- V<sub>2</sub>N (space group P-31m), tin impurity atoms dissolved, rich limits from the elemental reference phases or the onset of spontaneous vacancy formation, neglecting secondary compound phases: RPBE on r2SCAN geometries (remark: the same calculation in r2SCAN missed its lab check; this route is in doubt) equilibrium E<sub>a</sub> for V-vacancy-assisted diffusion from the ground-state site, V-rich 4.60 eV, equilibrium E<sub>a</sub> for V-vacancy-assisted diffusion from the ground-state site, N-rich 3.33 eV